Calculated properties

| Crystal | Space group | System | Functional | Remark | Result |
|---|---|---|---|---|---|
| aqueous [VO(HPO4)(H2O)4] | - | distorted octahedral, doublet, ligand bound by 1 phosphoryl O, protonated at phosphoryl O; ligand, in any protonation state: phosphate | ωB97M-V/SMD//B3LYP-D4 with no outer waters | - | Wiberg bond order from V to the ligand's phosphoryl O 0.56; Wiberg index of the vanadium–oxo bond 2.08; lowest V–OH2 Wiberg bond index 0.17; highest WBI among the V–H2O bonds 0.37 |
| amorphous InGaZnO4 surface at a coverage of 6.9 OH per nm² | - | In atom (in C5H8InO3; bonded to 3 O, and to 3 O of the surface) of the adsorbed product of the step O-In(acac)2* + H2O → O-In(OH)(acac)* + Hacac (earlier: In(acac)3 binds at O-H and loses acac as Hacac), θ = 0.86 nm⁻² | HSE06 ΔSCF on r²SCAN+rVV10 geometries | its lab check passed, but had no case like this; one small patch, and a learned potential made the glass; the surface is metastable, as it has a lower form; its calibration, in a metal, may not carry over; the product may have lower forms | binding energy Eb of the indium 3d5/2 level with respect to the vacuum level of the surface without adsorbates (calibrated to one measured line) 449.27 eV |
| silicon (space group Fd-3m) substitutionally doped with cadmium to 7.7×10²⁰ atoms/cm³ (1.56 atomic percent) | - | neutral dopants on a regular lattice, r2SCAN cell of the dopant-free crystal, SOC off | TASK on r²SCAN geometries | not checked against measurements; its carriers are neither clearly free nor bound | net magnetisation per impurity atom 1.38 μ_B; site-projected magnetic moment of Cd 0.14 μ_B; magnetic moment on the atoms neighboring Cd 0.27 μ_B |
| hexagonal InP | #186 | wurtzite, uniaxial tension along [2-1-10], all other stress components relaxed | r²SCAN | - | In-P bond length (most elongated bond of this type) under a tensile strain of 0% 2.555 Å; In-P bond length (most elongated bond of this type) under a tensile strain of 1% 2.562 Å; In-P bond length (most elongated bond of this type) under a tensile strain of 2.5% 2.573 Å; In-P bond length (most elongated bond of this type) under a tensile strain of 5% 2.594 Å; In-P bond length (most elongated bond of this type) under a tensile strain of 7.5% 2.616 Å; In-P bond length (most elongated bond of this type) under a tensile strain of 10% 2.641 Å |
| the reaction Ni(CH3CH(CH2)CH3)Cl* → Ni(CH3C(CH2)CH3)Cl* + H* on Al-terminated NiAl(100) | - | - | harmonic transition-state theory on optB88-vdW//rev-vdW-DF2 | the same calculation in rev-vdW-DF2 missed its lab check on barriers; the barrier may be too low, as DFT didn't follow the whole path | decadic logarithm of the forward rate coefficient in s⁻¹ at 200 °C 9.2; decadic logarithm of the forward rate coefficient in s⁻¹ at 300 °C 9.9; decadic logarithm of the forward rate coefficient in s⁻¹ at 400 °C 10.4 |
| hydroxylated hexagonal La2O3(0001) surface with 10.0 OH/nm² | - | band of the bend of OH bonded to two La (mixed with the bend of OH bonded to three La; the 2nd highest in wavenumber of 3 such; one mode per cell) at the reacting site before the step O-H* + MoO2Cl2 → O-MoO2Cl* + HCl, lateral cell size 1.2 nm² | r²SCAN+rVV10 | one of several forms of this termination | fraction of the band's vibrational character from the assigned motion 50 % |
| 2H-WSe2 | - | nearest-neighbor O_Se–Ta_W pair, 2H polytype, lattice fixed to experiment, defect charge -1, point group Cs | r²SCAN | - | average O–W bond length over 2 bonds to the defect O 2.069 Å; total spin moment m_spin 0 μ_B |
| amorphous indium gallium zinc oxide with an atomic ratio of In:Ga:Zn = 2:1:1 | - | O atom (bonded to 2 In, 1 Ga and 1 Zn; 3.93 Å from the defect) at interstitial H (charge -1; as a hydroxyl; nearest metals Zn at 2.6 Å, Ga at 2.7 Å, In at 2.7 Å, In at 2.7 Å and Zn at 3.1 Å) | LAK on r²SCAN geometries | such values missed their lab check; a learned potential made the glass; it may ionize in a larger cell; metals trap two of the electrons, and in HSE06 such forms are almost never as stable as charge +1 | ¹⁷O C_Q -2.43 MHz |
| amorphous InZnO_x (In/Zn = 2/1) | - | In atom (bonded to 6 O; 4.00 Å from the defect) at an O vacancy (charge +2; the missing O was bonded to 3 In; nearest metals In at 2.0 Å, In at 2.5 Å, In at 3.4 Å, In at 3.5 Å and In at 3.7 Å) | HSE06 on r²SCAN geometries | such values missed their lab check, which had only other elements; a learned potential made the glass; the sign means little, as η is near 1 | ¹¹⁵In NQCC (C_Q) 180 MHz |
| amorphous indium gallium zinc oxide with an atomic ratio of In:Ga:Zn = 2:1:2 | - | Ga atom (neighbours O at 1.79, 1.85 and 1.96 Å; nearest metal Zn at 2.88 Å; 1.83 Å from the defect) with the most spin in its sphere at an O vacancy with one H 3.8 Å away (charge 0; as H on metal; the missing O was bonded to 2 In and 1 Zn; the metals nearest to the vacant site are Zn at 1.6 Å, Ga at 1.8 Å, Zn at 2.2 Å, Zn at 3.1 Å and In at 3.1 Å) | LAK on r²SCAN geometries | not checked against measurements; a learned potential made the glass; the isotropic part lacks core polarization; this form is never the stable one in HSE06 | ⁶⁹Ga Fermi-contact hyperfine constant 1506 MHz; smallest-magnitude principal value of the ⁶⁹Ga hyperfine tensor 1438 MHz; intermediate-magnitude principal value of the ⁶⁹Ga hyperfine tensor 1444 MHz; ⁶⁹Ga hyperfine tensor eigenvalue of greatest magnitude 1637 MHz |
| N2O* → NO* + N* step on the (0001) facet of Ru precovered with 1.3 DMBD per nm² | - | 1.59 nm² cell, dmbd: 2,3-dimethylbutadiene | r²SCAN+rVV10//rev-vdW-DF2 | the same calculation in rev-vdW-DF2 missed its lab check on clean surfaces' barriers; the top lies below the separated reactants or products | activation energy from the adsorbed reactant -0.01 eV; reverse activation energy relative to the separately adsorbed products 2.32 eV; apparent activation energy relative to the gas-phase reactant -1.55 eV |
| cubic ZnS | #216 | Zn-site Cu at the 30° S-core Shockley partial, Burgers vector 1/6⟨112⟩, line along ⟨110⟩, glide plane (111), core structure: glide set, unreconstructed, one defect per 15.2 Å of line | HSE06 on r²SCAN geometries | not checked against measurements | lowest-formation-energy charge state in the dislocation core, EF at midgap 1 e; equilibrium charge state q in the bulk for EF = E_VBM + Eg/2 -1 e; (0/-1) transition level above the bulk valence band maximum for the defect in bulk material 1.05 eV |
| clean (110) surface of tantalum | - | C atom (bonded to H and 2 C, and to 2 Ta of the surface) of intact adsorbed hexafluoroacetylacetone (enol), θ = 0.81 nm⁻² | r²SCAN on r²SCAN+rVV10 geometries | - | initial-state Bader charge of C (no core hole) -0.43 e; Bader charge on core-ionised C, counting the hole's positive charge -1.19 e; Bader electrons gained by the adsorbate upon core-hole creation (overestimates the charge transfer) 0.70 |
| hexagonal TiB2 | #191 | Sc_Ti center | r²SCAN | not checked against measurements; may not be converged with the cell's size | defect formation energy of dissolved Sc, chemical potentials fixed by bulk Sc and bulk Ti 0.58 eV |
| bare (001) surface of monoclinic HfO2 | - | etch step *HfCl2 + HCl(g) → *HfCl2-Cl + H (on 1 O), where Cl is shared with Hf (HCl splitting its H-Cl bond; once the site has reacted with 2 HCl), lateral cell area of 1.06 nm² | r²SCAN+rVV10 | the surface is metastable, as it has a lower form | bond distance of the new Hf–Cl bond in the final state 2.50 Å |
| Cu at the Σ5 (001) twist grain boundary in fcc Al | - | substituting for Al, 2.51 solute atoms per nm² | PBEsol + Landauer transport | the same calculation in r2SCAN missed its lab check on pure metals' clean boundaries; the solute changed the boundary's structure; may not be converged | segregation-induced change in GB specific resistance 0.009 fΩ m²; resistance–area product (RA) 0.232 fΩ m²; average probability of electron reflection 26.3 %; Landauer–Büttiker conductance per unit area 1.136 ×10¹⁵ S/m² |